DFT results

crystal & case & functional & remark & result \\
\hline
the reaction HCOOH* → HCO* + OH* on Mo(110) precovered with 10.7 CO per nm² & 1.12 nm² cell & harmonic transition-state theory on rev-vdW-DF2 & this method missed its lab check on clean surfaces' barriers; the barrier may be too high, as the path starts above the reactants' lowest state; any barrier to entering the layer is left out & log10 of the reaction probability per collision from the gas (300 °C, if the layer doesn't block it) -5.6 \\
conversion of adsorbed HCOOH to adsorbed COOH plus adsorbed hydrogen on Ru(10-15) covered beforehand by 2.2 TMM per nm² & 1.35 nm² cell, tmm: trimethylenemethane & harmonic transition-state theory on r2SCAN+rVV10//rev-vdW-DF2 & the same calculation in rev-vdW-DF2 missed its lab check on clean surfaces' barriers; the layer has a lower arrangement that the search missed; the barrier may be too high, as the path starts above the reactants' lowest state; counts from the reactant's rearranged layer; the top may be too high, as its layer is in a higher form than the reactant's; the search may have missed a lower arrangement of the layer; any barrier to entering the layer is left out & log10 of the reaction probability per collision from the gas (300 °C, if the layer doesn't block it) 0.0 \\
SiH2I2* → SiH2I* + I* on Si-terminated tetragonal MoSi2(112) with 5.6 I/nm² preadsorbed & A = 1.24 nm² & harmonic transition-state theory on rev-vdW-DF2 & this method missed its lab check on clean surfaces' barriers; the barrier may be far too high, as the path may not begin at the reactant's lowest pose; the surface itself rearranges; the layer rearranges into a higher form than its reference, and a lower one may exist; the search may have missed a lower arrangement of the layer & log10 of the reaction probability per collision from the gas (300 °C, if the layer doesn't block it) -11.6 \\
H loss from Si3H8* to give SiH3SiH2SiH2* and H* on the Si-terminated (10-12) facet of NbSi2 already carrying 6.5 Br adatoms per nm² & A = 1.53 nm² & harmonic transition-state theory on optB88-vdW//rev-vdW-DF2 & the same calculation in rev-vdW-DF2 missed its lab check on clean surfaces' barriers; the surface itself rearranges; the layer rearranges into a higher form than its reference, and a lower one may exist; the barrier may be far too high, as the top wasn't joined to the reactant; getting through the layer probably has a higher barrier; no saddle, as the path falls straight to the products & log10 of the reaction probability per collision from the gas (300 °C, if the layer doesn't block it) -6.0 \\
SiF3N(CH3)2* → N(CH3)2* + SiF3* on Co/Si-terminated CoSi(100) & - & harmonic transition-state theory on r2SCAN+rVV10//rev-vdW-DF2 & the same calculation in rev-vdW-DF2 missed its lab check on barriers; the saddle is mainly another motion than the bond's breaking; the slab's lower magnetic state isn't used & log10 of the reaction probability per collision from the gas (300 °C) -1.5 \\
surface reaction CH3CH2I_ads → CH2CH2I_ads + H_ads on Ir(111) with 7.8 × 10¹⁴ cm⁻² of preadsorbed CO & A = 1.03 nm² & harmonic transition-state theory on RPBE//rev-vdW-DF2 & the barrier may be too high, as the path starts above the reactants' lowest state; the layer rearranges into a higher form than its reference, and a lower one may exist & log10 of the reaction probability per collision from the gas (300 °C, if the layer doesn't block it) -30.6 \\
HI* → H* + I* on F-precovered Rh(111) (11.9 F/nm²) & A = 1.01 nm² & harmonic transition-state theory on optB88-vdW//rev-vdW-DF2 & the same calculation in rev-vdW-DF2 missed its lab check on clean surfaces' barriers; any barrier to entering the layer is left out; no saddle, as the path falls straight to the products & log10 of the reaction probability per collision from the gas (300 °C, if the layer doesn't block it) -0.1 \\
reaction Al(CH3)2Cl* → Al(CH3)2* + Cl* on Al-terminated γ-TiAl(110) precovered with 7.3 Br per nm² & A = 1.37 nm² & harmonic transition-state theory on r2SCAN+rVV10//rev-vdW-DF2 & the same calculation in rev-vdW-DF2 missed its lab check on clean surfaces' barriers; the layer has a lower arrangement that the search missed; the surface itself rearranges; may include a further rebuilding of the surface; any barrier to entering the layer is left out; the slab's lower magnetic state isn't used; may be too fast, as any rise to the separated fragments isn't counted & log10 of the reaction probability per collision from the gas (300 °C, if the layer doesn't block it) -0.3 \\
Cl loss from AlCl3* to give AlCl2* and Cl* on the Al-terminated (110) facet of Al3Ta already carrying 15.1 F adatoms per nm² & A = 1.4 nm² & harmonic transition-state theory on optB88-vdW//rev-vdW-DF2 & the same calculation in rev-vdW-DF2 missed its lab check on clean surfaces' barriers; the surface itself rearranges; counts from the reactant's rearranged layer; the search may have missed a lower arrangement of the layer; may include a further rebuilding of the surface; any barrier to entering the layer is left out; may be too fast, as any rise to the separated fragments isn't counted & log10 of the reaction probability per collision from the gas (300 °C, if the layer doesn't block it) 0.0 \\
the reaction C6H6* → cyclo[CCHCHCHCHCH]* + H* on Si-terminated Mo3Si(110) precovered with 17.7 Si per nm² & 1.35 nm² cell & harmonic transition-state theory on RPBE//rev-vdW-DF2 & the search may have missed a lower arrangement of the layer & log10 of the reaction probability per collision from the gas (300 °C) -13.0 \\
reaction Cu(P(CH3)3)(acac)* → Cu(CH3C(O)CHC(CH2)O)(P(CH3)3)* + H* on Al-terminated θ-CuAl2(001) precovered with 16.4 H per nm² & 1.83 nm² cell, acac: acetylacetonate & harmonic transition-state theory on RPBE//rev-vdW-DF2 & the surface itself rearranges; the layer rearranges into a higher form than its reference, and a lower one may exist; may include a further rebuilding of the surface; a lower path, on which other bonds change too, may exist; may be too fast, as any rise to the separated fragments isn't counted & log10 of the reaction probability per collision from the gas (300 °C, if the layer doesn't block it) -31.8 \\
reaction Pt(CH3)2(CO)2* → Pt(CH3)2(CO)* + CO* on Si-terminated PtSi(011) (axes b < a < c) precovered with 5.7 Cl per nm² & A = 1.58 nm² & harmonic transition-state theory on rev-vdW-DF2 & this method missed its lab check on clean surfaces' barriers; may be too fast, as any rise to the separated fragments isn't counted & log10 of the reaction probability per collision from the gas (300 °C, if the layer doesn't block it) -11.4 \\